Calculated properties

r2SCAN meta-GGA predicts that rhombohedral Na2Zn(CO3)2 (R-3, no. 148) has a ⟨V_Bader⟩(Na) of 8.1 Å^3, a ⟨V_Bader⟩(Zn) of 8.7 Å^3, a ⟨V_Bader⟩(C) of 3.1 Å^3 and a ⟨V_Bader⟩(O) of 13.8 Å^3. r2SCAN meta-GGA gives orthorhombic Al2(SeO4)3 (aluminum selenate) (Pbcn, no. 60) a ⟨V_Bader⟩(Al) of 3.2 Å^3, a ⟨V_Bader⟩(Se) of 7.8 Å^3 and a ⟨V_Bader⟩(O) of 15.3 Å^3. r2SCAN meta-GGA gives monoclinic Zr6Pd2O (P21/c, no. 14) a ⟨V_Bader⟩(Zr) of 18.6 Å^3, a ⟨V_Bader⟩(Pd) of 25.7 Å^3 and a ⟨V_Bader⟩(O) of 11.1 Å^3. r2SCAN+rVV10 predicts that C12H19Cl3N2O (P1) has a ⟨V_Bader⟩(C) of 8.8 Å^3, a ⟨V_Bader⟩(H) of 5.5 Å^3, a ⟨V_Bader⟩(O) of 15.9 Å^3, a ⟨V_Bader⟩(N) of 11.9 Å^3 and a ⟨V_Bader⟩(Cl) of 31.0 Å^3. r2SCAN meta-GGA predicts that monoclinic La8FeCo2 (C2/m, no. 12) has a ⟨V_Bader⟩(La) of 34.5 Å^3, a ⟨V_Bader⟩(Fe) of 23.4 Å^3 and a ⟨V_Bader⟩(Co) of 24.3 Å^3. r2SCAN+rVV10 predicts that La4IrPdTe2 (P2/m) has a ⟨V_Bader⟩(La) of 23.4 Å^3, a ⟨V_Bader⟩(Ir) of 34.1 Å^3, a ⟨V_Bader⟩(Pd) of 32.6 Å^3 and a ⟨V_Bader⟩(Te) of 41.7 Å^3. r2SCAN meta-GGA gives cubic Ba12Ag6Ga (Im-3, no. 204) a ⟨V_Bader⟩(Ba) of 38.7 Å^3, a ⟨V_Bader⟩(Ag) of 40.9 Å^3 and a ⟨V_Bader⟩(Ga) of 64.9 Å^3. r2SCAN meta-GGA predicts that tetragonal Mg2AgZn (P4/mmm, no. 123) has a ⟨V_Bader⟩(Mg) of 6.3 Å^3, a ⟨V_Bader⟩(Ag) of 30.6 Å^3 and a ⟨V_Bader⟩(Zn) of 27.5 Å^3. r2SCAN meta-GGA predicts that monoclinic Ag2Zn3F8 (C2/m, no. 12) has a ⟨V_Bader⟩(Ag) of 19.9 Å^3, a ⟨V_Bader⟩(Zn) of 8.6 Å^3 and a ⟨V_Bader⟩(F) of 14.0 Å^3. r2SCAN meta-GGA gives La3FeZn (C2/m) a ⟨V_Bader⟩(La) of 29.7 Å^3, a ⟨V_Bader⟩(Fe) of 22.5 Å^3 and a ⟨V_Bader⟩(Zn) of 30.3 Å^3. r2SCAN meta-GGA gives monoclinic KPrP4O12 (P21, no. 4) a ⟨V_Bader⟩(K) of 20.1 Å^3, a ⟨V_Bader⟩(Pr) of 16.7 Å^3, a ⟨V_Bader⟩(P) of 2.9 Å^3 and a ⟨V_Bader⟩(O) of 16.7 Å^3. r2SCAN+U gives BaPuO4(OH)·H2O (P-1) a ⟨V_Bader⟩(Ba) of 24.2 Å^3, a ⟨V_Bader⟩(Pu) of 13.6 Å^3, a ⟨V_Bader⟩(O) of 16.2 Å^3 and a ⟨V_Bader⟩(H) of 2.1 Å^3. r2SCAN meta-GGA predicts that orthorhombic GdNpPO (Pmc21, no. 26) has a ⟨V_Bader⟩(Gd) of 20.3 Å^3, a ⟨V_Bader⟩(Np) of 25.4 Å^3, a ⟨V_Bader⟩(P) of 33.3 Å^3 and a ⟨V_Bader⟩(O) of 14.8 Å^3. r2SCAN+U gives Li4Cu3Mn(PO4)4 (Pm) a ⟨V_Bader⟩(Li) of 3.2 Å^3, a ⟨V_Bader⟩(Cu) of 9.5 Å^3, a ⟨V_Bader⟩(Mn) of 10.0 Å^3, a ⟨V_Bader⟩(P) of 2.8 Å^3 and a ⟨V_Bader⟩(O) of 13.9 Å^3. r2SCAN meta-GGA predicts that tetragonal Ca2MgZn4Al3 (P-4m2, no. 115) has a ⟨V_Bader⟩(Ca) of 14.9 Å^3, a ⟨V_Bader⟩(Mg) of 7.4 Å^3, a ⟨V_Bader⟩(Zn) of 27.1 Å^3 and a ⟨V_Bader⟩(Al) of 18.3 Å^3. r2SCAN meta-GGA gives rhombohedral Y3ZrAl8 (R3m, no. 160) a ⟨V_Bader⟩(Y) of 16.7 Å^3, a ⟨V_Bader⟩(Zr) of 19.1 Å^3 and a ⟨V_Bader⟩(Al) of 20.6 Å^3. r2SCAN+rVV10 predicts that NbAtCl3 (Immm) has a ⟨V_Bader⟩(Nb) of 13.3 Å^3, a ⟨V_Bader⟩(At) of 42.5 Å^3 and a ⟨V_Bader⟩(Cl) of 29.8 Å^3. r2SCAN meta-GGA gives tetragonal Cu2InGa3 (P-4m2, no. 115) a ⟨V_Bader⟩(Cu) of 15.3 Å^3, a ⟨V_Bader⟩(In) of 20.1 Å^3 and a ⟨V_Bader⟩(Ga) of 17.4 Å^3. r2SCAN meta-GGA gives tetragonal V7Ge (I4/mmm, no. 139) a ⟨V_Bader⟩(V) of 12.7 Å^3 and a ⟨V_Bader⟩(Ge) of 19.1 Å^3. r2SCAN meta-GGA predicts that monoclinic Na2LiCdF6 (P21/c, no. 14) has a ⟨V_Bader⟩(Na) of 8.2 Å^3, a ⟨V_Bader⟩(Li) of 3.0 Å^3, a ⟨V_Bader⟩(Cd) of 12.7 Å^3 and a ⟨V_Bader⟩(F) of 14.9 Å^3. r2SCAN meta-GGA predicts that rhombohedral NaCd6F12 (R-3, no. 148) has a ⟨V_Bader⟩(Na) of 8.1 Å^3, a ⟨V_Bader⟩(Cd) of 15.4 Å^3 and a ⟨V_Bader⟩(F) of 14.4 Å^3. r2SCAN+U predicts that Ca2AlMoO5 (Cc) has a ⟨V_Bader⟩(Ca) of 12.1 Å^3, a ⟨V_Bader⟩(Al) of 3.6 Å^3, a ⟨V_Bader⟩(Mo) of 12.0 Å^3 and a ⟨V_Bader⟩(O) of 15.2 Å^3. r2SCAN meta-GGA predicts that tetragonal La2MgPd3Ga4 (P-4m2, no. 115) has a ⟨V_Bader⟩(La) of 22.6 Å^3, a ⟨V_Bader⟩(Mg) of 6.9 Å^3, a ⟨V_Bader⟩(Pd) of 23.8 Å^3 and a ⟨V_Bader⟩(Ga) of 19.8 Å^3. r2SCAN meta-GGA predicts that orthorhombic Mn3NiRh2As3 (Amm2, no. 38) has a ⟨V_Bader⟩(Mn) of 11.2 Å^3, a ⟨V_Bader⟩(Ni) of 12.0 Å^3, a ⟨V_Bader⟩(Rh) of 16.8 Å^3 and a ⟨V_Bader⟩(As) of 17.3 Å^3. r2SCAN meta-GGA gives Ba2Zn3Ga4Al (P-4m2) a ⟨V_Bader⟩(Ba) of 26.0 Å^3, a ⟨V_Bader⟩(Zn) of 19.4 Å^3, a ⟨V_Bader⟩(Ga) of 23.5 Å^3 and a ⟨V_Bader⟩(Al) of 15.7 Å^3. r2SCAN+rVV10 gives AgIrTe4 (P2/m) a ⟨V_Bader⟩(Ag) of 20.5 Å^3, a ⟨V_Bader⟩(Ir) of 20.4 Å^3 and a ⟨V_Bader⟩(Te) of 29.4 Å^3. r2SCAN+U predicts that monoclinic Pb2CeCrO6 (P21/c, no. 14) has a ⟨V_Bader⟩(Pb) of 20.6 Å^3, a ⟨V_Bader⟩(Ce) of 15.1 Å^3, a ⟨V_Bader⟩(Cr) of 6.9 Å^3 and a ⟨V_Bader⟩(O) of 12.8 Å^3. r2SCAN+rVV10 predicts that C13H13NO3S (P-1) has a ⟨V_Bader⟩(C) of 10.8 Å^3, a ⟨V_Bader⟩(H) of 6.1 Å^3, a ⟨V_Bader⟩(O) of 16.8 Å^3, a ⟨V_Bader⟩(N) of 13.2 Å^3 and a ⟨V_Bader⟩(S) of 5.7 Å^3. r2SCAN+U gives monoclinic Co3FeO8 (Cc, no. 9) a ⟨V_Bader⟩(Co) of 6.6 Å^3, a ⟨V_Bader⟩(Fe) of 7.2 Å^3 and a ⟨V_Bader⟩(O) of 11.3 Å^3. r2SCAN+rVV10 gives LiRuCl2F4 (P-421m) a ⟨V_Bader⟩(Li) of 3.1 Å^3, a ⟨V_Bader⟩(Ru) of 10.3 Å^3, a ⟨V_Bader⟩(Cl) of 25.3 Å^3 and a ⟨V_Bader⟩(F) of 13.6 Å^3. r2SCAN meta-GGA predicts that tetragonal ZrIn2Al (I-4m2, no. 119) has a ⟨V_Bader⟩(Zr) of 17.1 Å^3, a ⟨V_Bader⟩(In) of 23.8 Å^3 and a ⟨V_Bader⟩(Al) of 18.4 Å^3. r2SCAN meta-GGA gives W2Si (I4/mcm) a ⟨V_Bader⟩(W) of 15.3 Å^3 and a ⟨V_Bader⟩(Si) of 12.6 Å^3.